First-principles data

When C incorporated on the Si sublattice next to Li at an interstitial site in α-quartz SiO<sub>2</sub> (charge 0, spin 1/2, about C1 symmetry, nucleus: Si with 4 O at 1.61 to 1.64 Å, 2.66 Å from the atom with the most spin) is calculated with HSE06 (remark: the isotropic part lacks core polarization), the ²⁹Si A-tensor principal component of least magnitude is -9.96 MHz, the ²⁹Si principal hyperfine coupling constant (intermediate in magnitude) is -10.2 MHz and the largest-magnitude principal value of the ²⁹Si hyperfine tensor is -15.7 MHz.

We ran HSE06 on a substitutional Bi dopant next to a substitutional C dopant in diamond cubic Si (charge 0, spin 1/2, about C3v symmetry, nucleus: Si with 3 Si at 2.33 to 2.34 Å and 1 Bi at 2.65 Å, 4.42 Å from the atom with the most spin, mean of 3 alike) (remark: the isotropic part lacks core polarization) and found that its ²⁹Si A-tensor principal component of least magnitude is -14.3 MHz, its ²⁹Si principal hyperfine coupling constant (intermediate in magnitude) is -14.9 MHz and its largest-magnitude principal value of the ²⁹Si hyperfine tensor is -40.0 MHz.

When Ag on Si's site in β-Si3N4 (P63/m) (charge -2, spin 1/2, about Cs symmetry, nucleus: Si with 4 N at 1.66 to 1.75 Å, 3.13 Å from the atom with the most spin) is calculated with HSE06 (remark: the isotropic part lacks core polarization), the ²⁹Si A-tensor principal component of least magnitude is 10.4 MHz, the ²⁹Si principal hyperfine coupling constant (intermediate in magnitude) is 14.2 MHz and the largest-magnitude principal value of the ²⁹Si hyperfine tensor is 14.8 MHz.

When a Si-on-Hf antisite defect next to Ti incorporated on the Hf sublattice in zircon-type HfSiO<sub>4</sub> (charge +1, spin 1/2, about C1 symmetry, nucleus: Si with 5 O at 1.72 to 1.85 Å and 1 Si at 2.53 Å, part of the defect, 3.05 Å from the atom with the most spin) is calculated with HSE06 (remark: the isotropic part lacks core polarization), the ²⁹Si A-tensor principal component of least magnitude is 0.95 MHz, the ²⁹Si principal hyperfine coupling constant (intermediate in magnitude) is 2.19 MHz and the largest-magnitude principal value of the ²⁹Si hyperfine tensor is 2.22 MHz.

When Be incorporated on the Si sublattice in 3C-SiC (No. 216) (3C polytype, charge 0, spin 1, about C2v symmetry, nucleus: Si with 4 C at 1.87 to 1.90 Å, 1.87 Å from the atom with the most spin, mean of 2 alike) is calculated with HSE06 (remark: the isotropic part lacks core polarization), the ²⁹Si A-tensor principal component of least magnitude is 9.78 MHz, the ²⁹Si principal hyperfine coupling constant (intermediate in magnitude) is 11.7 MHz and the largest-magnitude principal value of the ²⁹Si hyperfine tensor is 12.4 MHz.

When Al incorporated on the Si sublattice next to F incorporated on the O sublattice in zircon (ZrSiO<sub>4</sub>) (charge -1, spin 1/2, about Cs symmetry, nucleus: Si with 4 O at 1.61 to 1.63 Å, 3.67 Å from the atom with the most spin, mean of 2 alike) is calculated with HSE06 (remark: the isotropic part lacks core polarization), the ²⁹Si A-tensor principal component of least magnitude is 0.08 MHz, the ²⁹Si principal hyperfine coupling constant (intermediate in magnitude) is 0.85 MHz and the largest-magnitude principal value of the ²⁹Si hyperfine tensor is -1.34 MHz.